Computed values

rev-vdW-DF2 run on cubic Nb₆IrNi (space group Pm3̄) finished: energy of formation = -0.23 eV/atom
MACE-MPA-0 (machine-learned potential) run on CaMgSe2 (space group P4/mmm) finished: energy of formation = -1.59 eV/atom